SiO2 with an amorphous structure, one HCl molecule, guest stationary in the most stable position of one cell, its centre 3.11 Å from the nearest atom of the empty glass, nearest guest–host pair H–O at 1.85 Å
functional: r²SCAN+rVV10
remark: a learned potential made the glass
highest harmonic vibrational wavenumber of the guest in the rigid glass: 2720 1/cm
guest harm. vib. freq. (2nd highest, glass fixed): 460 1/cm
harmonic wavenumber ν̃ of the 3rd highest guest mode in a rigid glass matrix: 350 1/cm
4th highest harmonic normal-mode frequency of the gas species with the glass network fixed: 130 1/cm
5th highest harmonic normal-mode frequency of the gas species with the glass network fixed: 70 1/cm
6th highest harmonic normal-mode frequency of the gas species with the glass network fixed: 40 1/cm

porous OSG (SiCOH) network of composition Si27C18O45H54 with three Si atoms for every two methyl groups, one HCl molecule, guest stationary in the most stable position of one cell, its centre 2.91 Å from the nearest atom of the empty glass, nearest guest–host pair H–O at 1.86 Å
functional: r²SCAN+rVV10
remark: the glass is a bond-switching model
highest harmonic vibrational wavenumber of the guest in the rigid glass: 2610 1/cm
guest harm. vib. freq. (2nd highest, glass fixed): 520 1/cm
harmonic wavenumber ν̃ of the 3rd highest guest mode in a rigid glass matrix: 450 1/cm
4th highest harmonic normal-mode frequency of the gas species with the glass network fixed: 100 1/cm
5th highest harmonic normal-mode frequency of the gas species with the glass network fixed: 60 1/cm
6th highest harmonic normal-mode frequency of the gas species with the glass network fixed: 40 1/cm

BPSG oxide with atomic ratios B/Si = 3/14 and P/Si = 2/14 (simulation cell Si28B6P4O75), one CO molecule, at one cell's bottleneck, in a ring of 5 Si, 1 B, 1 P and 7 O atoms, centred 2.26 Å from the nearest atom of the undisturbed glass, closest contact C to B 2.58 Å, at the transition state
functional: r²SCAN+rVV10
remark: the glass is a bond-switching model
highest harmonic vibrational wavenumber of the guest in the rigid glass: 2160 1/cm
guest harm. vib. freq. (2nd highest, glass fixed): 270 1/cm
harmonic wavenumber ν̃ of the 3rd highest guest mode in a rigid glass matrix: 240 1/cm
4th highest harmonic normal-mode frequency of the gas species with the glass network fixed: 170 1/cm
5th highest harmonic normal-mode frequency of the gas species with the glass network fixed: 140 1/cm